DFT results

Compound & Symmetry & Case & Theory & Result \\
\hline
PbHf$_2$SiO$_8$ & Imm2, orthorhombic & on the lattice of SnHf2SiO8 & PBEsol & mean nearest-neighbour (NN) spacing 1.895 Å; avg. NN distance at the Pb site (6 neighbors) 2.134 Å \\
Pb2ZrTiO6 & I4/m & +3% biaxial strain in the (001) plane, other dimensions held & PBEsol & mean nearest-neighbour (NN) spacing 2.146 Å; shortest Pb–X distance (X in the first shell) 2.700 Å; longest center-to-vertex distance in the Pb coordination polyhedron 3.095 Å \\
Cs$_2$Pb$_2$Br$_5$I & Cmmm, orthorhombic & +1.6% biaxial strain in the (010) plane, other dimensions held & PBEsol & mean nearest-neighbour (NN) spacing 3.158 Å; shortest I–X distance (X in the first shell) 3.129 Å; longest center-to-vertex distance in the I coordination polyhedron 3.129 Å \\
epsilon-Ag$_3$Sn & Pmmn, orthorhombic & +1.6% uniaxial strain along [001], other dimensions held & PBE & mean nearest-neighbour (NN) spacing 2.999 Å; shortest Sn–X distance (X in the first shell) 3.017 Å; longest center-to-vertex distance in the Sn coordination polyhedron 3.076 Å \\
Hf$_2$ZrTi$_2$N$_5$ & Imm2, orthorhombic & +3% biaxial strain in the (001) plane, other dimensions held & PBEsol & mean nearest-neighbour (NN) spacing 2.207 Å; shortest Hf–X distance (X in the first shell) 2.208 Å; longest center-to-vertex distance in the Hf coordination polyhedron 2.275 Å \\
BaSrHf2O6 & No. 44 & constrained to the BaSrTi2O6 lattice & PBEsol & mean nearest-neighbour (NN) spacing 2.084 Å; avg. NN distance at the Hf site (6 neighbors) 2.001 Å \\
SrZn$_2$P$_2$ & P$\bar{3}$m1, trigonal & +1.5% shear strain between [11-20] and [0001] & PBEsol & mean nearest-neighbour (NN) spacing 2.546 Å; shortest P–X distance (X in the first shell) 2.428 Å; longest center-to-vertex distance in the P coordination polyhedron 2.498 Å \\
YGa2InN4 & I-4m2 & on the lattice of YSc2InN4 & PBEsol & mean nearest-neighbour (NN) spacing 2.167 Å; avg. NN distance at the Ga site (6 neighbors) 2.252 Å \\
Au3Ag2In2Bi3 & C2/m & +4.5% shear strain between [100] and [010] & PBEsol & mean nearest-neighbour (NN) spacing 2.818 Å; shortest Au–X distance (X in the first shell) 2.741 Å; longest center-to-vertex distance in the Au coordination polyhedron 3.191 Å \\
BaCu$_2$PI & I4mm, tetragonal & on the lattice of BaCu2PBr & PBE & mean nearest-neighbour (NN) spacing 2.665 Å; avg. NN distance at the I site (9 neighbors) 3.467 Å \\
HfNbS$_4$ & - & 2D slab, +1% biaxial strain in its plane & PBE & mean nearest-neighbour (NN) spacing 2.510 Å; vertical distance between the top and bottom atoms 2.987 Å; shortest Nb–X distance (X in the first shell) 2.498 Å; longest center-to-vertex distance in the Nb coordination polyhedron 2.508 Å \\
Al$_6$P$_3$AsSb$_2$ & Pm, monoclinic & on the lattice of Ga6P3AsSb2 & PBEsol & mean nearest-neighbour (NN) spacing 2.417 Å; avg. NN distance at the Al site (4 neighbors) 2.474 Å \\